crystal, symmetry, case, functional, remark, specific surface energy [J m-2], lab value
Ir2RuSi2(11-20), No. 164, -, r2SCAN, -, 2.3, -
AlCo7(111), No. 225, -, r2SCAN, -, 2.3, -
BaF2, P63/mmc, (11-24) surface, r2SCAN, -, 0.4, BaF2 (Fm-3m): surface energy = 0.28 J/m² (experimental)
Sr2ZnO3, Cmc21, (110) surface, r2SCAN, -, 0.7, -
Hf2Pd2Au, Cmcm, (100) surface, r2SCAN, -, 1.9, -
Ag3Ga2InSe6(105), No. 82, -, r2SCAN, -, 0.4, -
GeLu4Se3(100), No. 139, -, r2SCAN, -, 0.7, -
antiperovskite Ca3OPb(211), No. 221, -, r2SCAN, -, 0.9, -
Ba12Ga3O4, Im-3, (301) surface, r2SCAN+rVV10, -, 0.6, -
NiTa(01-12), No. 166, -, r2SCAN, -, 2.8, -
BaAs2P, C2/m, (001) surface, r2SCAN, -, 0.6, -
Cd3Hg8Te12Ti(110), No. 1, -, r2SCAN+rVV10, -, 0.3, -
CaMnO3(101), No. 62, -, r2SCAN, may be polar, 1.4, -
AlGa2Ge5Ti4(001), No. 119, -, r2SCAN, -, 1.5, -
Co4Ga4Ho3(411), No. 217, spin-paired calculation, r2SCAN, -, 1.7, -
Bi6MoO12(11-20), No. 148, -, r2SCAN, -, 0.3, -
Bi17GaIn6O36(100), No. 1, -, r2SCAN, perhaps lowered by a distortion, 0.4, -
Ca3Ge4Ni4(107), No. 71, spin-paired calculation, r2SCAN, -, 1.0, -
SrPbCl2F2, P4mm, (001) surface, r2SCAN, -, 0.2, -
Al4Am2CoGe2(001), No. 139, -, r2SCAN, -, 0.6, -
AlCa2NbO6(10-1), No. 14, -, r2SCAN, -, 1.5, -
BaNa2Si4(101), No. 46, -, r2SCAN, -, 0.4, -
L21-AlNi2Ti(331), -, spin-paired calculation, r2SCAN, -, 2.2, -
Al3Ge2PdSc3(21-31), No. 189, -, r2SCAN+rVV10, -, 1.6, -